compound & space group & functional & plasma frequency [eV] & rms Fermi velocity [×10⁵ m/s] & resistivity times mean free path [×10⁻¹⁶ Ω m²] & lowest plasma frequency [eV] & highest plasma frequency [eV] & resistivity times mean free path along best axis [×10⁻¹⁶ Ω m²] \\
\hline
CeMg5Ru2 & P42/ncm & r²SCAN & 1.54 & 2.43 & 56.2 & 1.28 & 1.65 & 49.3 \\